Simulation summary

YScAgIn (F-43m), In(Ag)^{0} defect, 32-atom cell, from the pure elements; HSE06 (remark: doubtful: it includes the strain energy of another functional's geometry); defect formation enthalpy ΔHf: -0.13 eV
RbNiInCl6 (P312), Rb(i)^{0} defect, 27-atom cell, from the pure elements; PBEsol; defect formation enthalpy ΔHf: -1.71 eV
Na2AgSbCl6 (R3), neutral Na vacancy (site 1 of 2), 40-atom cell, from the pure elements; PBEsol; defect formation enthalpy ΔHf: 3.28 eV
Ca2Pt3PdSi4 (C222), Si(i)^{0} defect, 30-atom cell, from the pure elements; HSE06 (remark: doubtful: it includes the strain energy of another functional's geometry); defect formation enthalpy ΔHf: 1.92 eV
YScTl2Te4 (P2/m), V(Y)^{0} defect, 32-atom cell, from the pure elements; r²SCAN; defect formation enthalpy ΔHf: 6.15 eV
FeB-type HfSi (Pnma), neutral Si vacancy, 32-atom cell, Si-rich; PET-MAD-S 1.6 (machine-learned potential); defect formation enthalpy ΔHf: 2.25 eV
InAl5Sb6 (P3m1), V(Al)^{0} defect (site 1 of 5), 48-atom cell, from the pure elements; r2SCAN+rVV10 (remark: doubtful); defect formation enthalpy ΔHf: 2.69 eV
Ca2TiPt3Si4 (P-4m2), V(Pt)^{0} defect (4-fold site), 30-atom cell, from the pure elements; SevenNet-0 (machine-learned potential); defect formation enthalpy ΔHf: 3.32 eV
Sc3Si5 (P31m), Si(Sc)^{0} defect, 24-atom cell, Sc-rich; AM05 (remark: doubtful: it includes the strain energy of another functional's geometry); defect formation enthalpy ΔHf: 4.63 eV
Pd6InSb (P4/mmm), neutral Pd vacancy (site 2 of 2), 32-atom cell, from the pure elements; MACE-MPA-0 (machine-learned potential); defect formation enthalpy ΔHf: 1.04 eV
CdZn5SeTe5 (Cm), Cd(Zn)^{0} defect (site 3 of 5), 36-atom cell, from the pure elements; r²SCAN (remark: doubtful: it includes the strain energy of another functional's geometry); defect formation enthalpy ΔHf: 0.28 eV
RbVN2 (Fd-3m), v(N)^{0} defect, 32-atom cell, from the pure elements; PBEsol; defect formation enthalpy ΔHf: 2.65 eV
ZnTiF6 (P-31c), neutral Zn vacancy, 48-atom cell, from the pure elements; r²SCAN (remark: doubtful: it includes the strain energy of another functional's geometry); defect formation enthalpy ΔHf: 10.17 eV
In5GaS8 (I-4), H(i)^{0} defect, 28-atom cell, from the pure elements; LDA (remark: doubtful: it includes the strain energy of another functional's geometry); defect formation enthalpy ΔHf: 0.42 eV
MgAg5Ga6 (C2/m), Mg(Ag)^{0} defect (next to 6 Ag and 6 Ga), 36-atom cell, from the pure elements; r2SCAN-L (remark: doubtful: it includes the strain energy of another functional's geometry); defect formation enthalpy ΔHf: -0.30 eV
LiNbIrAl (F-43m), V(Li)^{0} defect, 32-atom cell, from the pure elements; BEEF-vdW (remark: doubtful); defect formation enthalpy ΔHf: 0.91 eV
W2SSeTe2 (P3m1), V(Se)^{0} defect, 24-atom cell, from the pure elements; LDA (remark: doubtful: it includes the strain energy of another functional's geometry); defect formation enthalpy ΔHf: 3.86 eV
KGa (Pnma), V(Ga)^{0} defect, 32-atom cell, Ga-rich; PET-OMat-S (machine-learned potential); defect formation enthalpy ΔHf: 0.50 eV
VNi6In (P4/mmm), In(Ni)^{0} defect (next to 8 Ni and 4 V), 32-atom cell, from the pure elements; PBEsol; defect formation enthalpy ΔHf: 1.65 eV
Hf8CN7 (P2/m), neutral N interstitial, 32-atom cell, from the pure elements; AM05 (remark: doubtful: it includes the strain energy of another functional's geometry); defect formation enthalpy ΔHf: 1.86 eV
Pd9AuSn2 (P4/mmm), V(Sn)^{0} defect, 24-atom cell, from the pure elements; HSE06 (remark: doubtful: it includes the strain energy of another functional's geometry); defect formation enthalpy ΔHf: 4.00 eV
Ti6PdSn (Pm-3), V(Sn)^{0} defect, 32-atom cell, from the pure elements; HSE06 (remark: doubtful: it includes the strain energy of another functional's geometry); defect formation enthalpy ΔHf: 4.38 eV
haydeeite (MgH6Cu3O6Cl2), V(Cu)^{0} defect, 36-atom cell, from the pure elements; HSE06 (remark: doubtful: it includes the strain energy of another functional's geometry); defect formation enthalpy ΔHf: 4.86 eV
Cd5Hg3Se6Te2 (P1), neutral Te vacancy (next to 2 Cd and 2 Hg), 32-atom cell, from the pure elements; r²SCAN; defect formation enthalpy ΔHf: 1.81 eV
PtNi4CuAl6 (P4mm), Al(Ni)^{0} defect (site 1 of 4), 24-atom cell, from the pure elements; r²SCAN; defect formation enthalpy ΔHf: 2.04 eV
Sc4AsSb2Bi (P2/m), V(Sb)^{0} defect (site 2 of 2), 32-atom cell, from the pure elements; TM (remark: doubtful: it includes the strain energy of another functional's geometry); defect formation enthalpy ΔHf: 3.07 eV
Ga5AlN2P4 (Cm), P(Ga)^{0} defect (site 1 of 5), 36-atom cell, from the pure elements; LDA (remark: doubtful: it includes the strain energy of another functional's geometry); defect formation enthalpy ΔHf: 2.27 eV
TiWRu3Co3 (P4mm), V(Co)^{0} defect (next to 4 Co, 4 Ru and 4 W), 32-atom cell, from the pure elements; r2SCAN+rVV10; defect formation enthalpy ΔHf: 2.20 eV
Mg2Rh2Al (P4/mbm), V(Mg)^{0} defect, 40-atom cell, from the pure elements; PET-OMAD-S (machine-learned potential); defect formation enthalpy ΔHf: 2.59 eV
ZrTi5C6 (P-3m1), V(Ti)^{0} defect (site 3 of 3), 48-atom cell, from the pure elements; r²SCAN (remark: doubtful: the cell's symmetry or starting geometry may have kept it from a lower structure); defect formation enthalpy ΔHf: 9.65 eV
CsAuCdSe2 (C2/m), V(Se)^{0} defect, 30-atom cell, from the pure elements; PET-MAD-S 1.6 (machine-learned potential); defect formation enthalpy ΔHf: 1.98 eV
Rh6SnSb (Fm-3m), V(Rh)^{0} defect, 32-atom cell, from the pure elements; HSE06 (remark: doubtful: it includes the strain energy of another functional's geometry); defect formation enthalpy ΔHf: 2.11 eV